{"formula": "LaScZn2", "sg": "P4/mmm", "case": "neutral O interstitial, 32-atom cell, from the pure elements", "xc": "DFT (LDA)", "remark": "doubtful: it includes the strain energy of another functional's geometry", "E_form [eV]": -4.84}
{"formula": "ScPt2Sn", "sg": "P63/mmc", "case": "neutral Sc interstitial, 32-atom cell, from the pure elements", "xc": "MACE-MPA-0 (machine-learned potential)", "E_form [eV]": -0.23}
{"formula": "InGa₂B₂As₅", "sg": "Cm", "case": "neutral As vacancy (site 1 of 5), 30-atom cell, from the pure elements", "xc": "DFT-PBEsol", "remark": "doubtful: it relaxed to a cell whose proportions differ from the given one's by over 8%", "E_form [eV]": 0.32}
{"formula": "Mg3Ga", "sg": "R-3m", "case": "neutral Ga vacancy (site 2 of 2), 32-atom cell, Mg-rich", "xc": "BEEF-vdW", "remark": "doubtful: it includes the strain energy of another functional's geometry", "E_form [eV]": 1.05}